First-principles data

1T-PtS2 (P-3m1) / r²SCAN+D4 / interlayer sliding barrier: 3.28 meV/Å²
CsHg (R-3m) / r²SCAN+rVV10 / interlayer sliding barrier: 0.16 meV/Å² / interlayer sliding barrier (at the harder gap if there are two): 0.16 meV/Å²
beta-AuSe (C2/m) / r²SCAN+rVV10 / interlayer sliding barrier: 6.11 meV/Å²
ZrTaSe4 (P2/m) / r²SCAN+rVV10 / interlayer sliding barrier: 2.80 meV/Å² / interlayer sliding barrier (at the harder gap if there are two): 2.80 meV/Å²